DFT results

Task: estimate the r²SCAN result for FeNiB (No. 69).
Answer: net moment 0.81 μB/atom